DFT results

crystal; symmetry; method; result
Li2CeCoF8; Cmmm; r2SCAN+U; "hull distance 81 meV atom⁻¹; mass density 4.08 g/cc"
NaVMo2O8; C2/m; HSE06 hybrid DFT; computed band gap Eg 2.30 eV
VFe3Al2; Cmmm; r2SCAN meta-GGA; highest spin moment in any atom-centred sphere 1.73 Bohr magnetons
Pd8Pt2Al; C2/m; r2SCAN meta-GGA; "real part of the dielectric constant at a wavelength of 633 nm -17; imaginary part of the dielectric function at 633 nm 19"
In5Ga6; C2/m; r2SCAN meta-GGA; "Bader partial charge averaged over In sites 0.20 e; Bader partial charge averaged over Ga sites -0.16 e"
V2Rh9Pd; P4/mmm; r2SCAN meta-GGA; "C11 405 GPa; C12 207 GPa; C13 192 GPa; C33 415 GPa; C44 175 GPa; C66 202 GPa"
ordered Ba0.25Sr0.75ZrO3; Pm; HSE06 hybrid DFT; computed band gap Eg 5.13 eV
Mn3OF5; Cmmm; r2SCAN+U; "Fermi-level DOS projected onto Mn 3d orbitals (per eV per Mn atom) 0.092; Fermi-level DOS projected onto O 2p orbitals (per eV per O atom) 0.15; Fermi-level DOS projected onto F 2p orbitals (per eV per F atom) 0.011"
Sn6Se5S; C2/m; r2SCAN+rVV10; formation energy per atom -0.43 eV/atom
Sc2VTe4; Cm; r2SCAN+rVV10 shifted to the HSE06 gap; "n (λ = 589 nm, E at 55° to a) 3.26; refractive index nb at 589 nm 3.52; principal index of refraction at λ = 589 nm with vibration direction 28° from c 3.83"
LiBiCdF6; P-31c; r2SCAN shifted to the HSE06 gap; "E_onset (direct absorption, α = 1/μm) 5.96 eV; computed energy difference ΔE (absorption onset minus band gap) 0.35 eV; E_onset (direct absorption, α = 10/μm) 6.18 eV; α_dir(589 nm) 0.00 per μm; theoretical maximum power conversion efficiency of a 0.5 μm thick solar cell from direct absorption 0.0 %"
Ca2La3NpN6; P-1; r2SCAN meta-GGA; net magnetic moment μ 0.17 μ_B/atom
Cs3P7; P41; r2SCAN+rVV10; atomic volume 33.9 Å³ per atom
Ba2LuO3Br; P4/nmm; r2SCAN meta-GGA; "Lu–O nearest-neighbor distance 2.08 Å; Ba–O nearest-neighbor distance 2.53 Å; Lu–Br nearest-neighbor distance 3.26 Å"
ZrSb2; I4/mcm; r2SCAN meta-GGA; density of states at the Fermi level with spin-orbit coupling 0.13 per eV per atom
BaW2O6; C2/m; r2SCAN+U shifted to the HSE06 gap; "computed energy difference ΔE (absorption onset minus band gap) 0.17 eV; E_onset (direct absorption, α = 10/μm) 2.84 eV; α_dir(589 nm) 2.6 per μm; theoretical maximum power conversion efficiency of a 0.5 μm thick solar cell from direct absorption 20.3 %"